DFT results

With DFT (r2SCAN), we obtain for interstitial Ni in α-quartz GeO2 [P3121] (in the lowest form on its migration path) (remark: a rival form or path lies close; the supercell may bias an open shell's anisotropy; not checked against measurements) a lowest principal value of the force dipole tensor at defect charge q = +2, Fermi level at the top of the valence band (positive when it dilates the crystal) of -0.9 eV, an intermediate principal value of the force dipole tensor (elastic dipole, positive for dilation of the crystal) in the +2 charge state, E_F at the valence band top of 1.0 eV and a largest principal elastic dipole component, q = +2, Fermi level referenced to and set at the VBM (positive sign for lattice dilation) of 3.8 eV.
Calculations on a Ga dopant on an Al site paired with a N dopant on an O site in α-Al₂O₃ [R3̄c, #167] (ground-state configuration in each charge state) with DFT (r2SCAN) (remark: not checked against measurements) yield a lowest principal value of the force dipole tensor at defect charge q = -1, Fermi level at the top of the valence band (positive when it dilates the crystal) of 3.0 eV, an intermediate principal value of the force dipole tensor (elastic dipole, positive for dilation of the crystal) in the -1 charge state, E_F at the valence band top of 12.3 eV and a largest principal elastic dipole component, q = -1, Fermi level referenced to and set at the VBM (positive sign for lattice dilation) of 13.9 eV.
With hybrid DFT (HSE06), we obtain for an Al dopant on an Y site paired with a Si dopant on an Y site in bixbyite Y₂O₃ (ground-state configuration in each charge state) (remark: not checked against measurements) a lowest principal value of the force dipole tensor at defect charge q = +1, Fermi level at the top of the valence band (positive when it dilates the crystal) of -30.2 eV, an intermediate principal value of the force dipole tensor (elastic dipole, positive for dilation of the crystal) in the +1 charge state, E_F at the valence band top of -25.5 eV and a largest principal elastic dipole component, q = +1, Fermi level referenced to and set at the VBM (positive sign for lattice dilation) of -14.5 eV.
With DD-r2SCAN, we obtain for Si on Al's site next to Ti on Al's site in wurtzite AlN [P63mc] (in its lowest form at each charge) (remark: not checked against measurements) a lowest principal value of the force dipole tensor at defect charge q = -1, Fermi level at the top of the valence band (positive when it dilates the crystal) of -1.8 eV, an intermediate principal value of the force dipole tensor (elastic dipole, positive for dilation of the crystal) in the -1 charge state, E_F at the valence band top of 12.3 eV and a largest principal elastic dipole component, q = -1, Fermi level referenced to and set at the VBM (positive sign for lattice dilation) of 15.4 eV.
With hybrid DFT (HSE06), we obtain for a F dopant on an O site paired with a Lu dopant on a Hf site in m-HfO₂ (ground-state configuration in each charge state) (remark: the supercell may bias an open shell's anisotropy; not checked against measurements) a lowest principal value of the force dipole tensor at defect charge q = -1, Fermi level at the top of the valence band (positive when it dilates the crystal) of 5.6 eV, an intermediate principal value of the force dipole tensor (elastic dipole, positive for dilation of the crystal) in the -1 charge state, E_F at the valence band top of 6.9 eV and a largest principal elastic dipole component, q = -1, Fermi level referenced to and set at the VBM (positive sign for lattice dilation) of 12.6 eV.
With hybrid DFT (HSE06), we obtain for an interstitial vanadium atom in beta-SiC (in the lowest-energy configuration along its migration path) (remark: a rival form or path lies close; not checked against measurements) a lowest principal value of the force dipole tensor at defect charge q = +2, Fermi level at the top of the valence band (positive when it dilates the crystal) of 17.8 eV, an intermediate principal value of the force dipole tensor (elastic dipole, positive for dilation of the crystal) in the +2 charge state, E_F at the valence band top of 21.4 eV and a largest principal elastic dipole component, q = +2, Fermi level referenced to and set at the VBM (positive sign for lattice dilation) of 21.4 eV.
With DD-r2SCAN, we obtain for antisite P on the In sublattice paired with a Sn dopant on an In site in cubic InP [F4̄3m, #216] (ground-state configuration in each charge state) (remark: the pair may not be bound) a lowest principal value of the force dipole tensor at defect charge q = +3, Fermi level at the top of the valence band (positive when it dilates the crystal) of -4.1 eV, an intermediate principal value of the force dipole tensor (elastic dipole, positive for dilation of the crystal) in the +3 charge state, E_F at the valence band top of -3.7 eV and a largest principal elastic dipole component, q = +3, Fermi level referenced to and set at the VBM (positive sign for lattice dilation) of -3.4 eV.
With DD-r2SCAN, we obtain for a Se dopant on an As site paired with a Si dopant on an As site in ZB GaAs (ground-state configuration in each charge state) a P_min (q = 0), lowest principal value of the elastic dipole tensor P_ij (P > 0 for expansion) of 0.9 eV, a second-largest principal component of the elastic dipole tensor for charge state 0 (positive if the defect expands the lattice) of 1.0 eV and a largest principal value of the elastic dipole tensor in charge state 0 (positive for lattice expansion) of 1.3 eV.